Simulation summary

| compound | space group | theory | PBEsol refractive index | Δn (PBEsol) |
|---|---|---|---|---|
| Na₂CuAs | Cmcm | PBEsol, on the structure from HSEsol, of the electrons alone, at long wavelengths | 3.341 | 1.168 |
| SbSiTe₃ | R3̄ | PBEsol, on the structure from r2SCAN+rVV10, of the electrons alone, at long wavelengths | 4.242 | 1.073 |